formula	space group	functional	net spin moment [μB/atom]
Be2SnSiAs4	P21	r²SCAN	0.00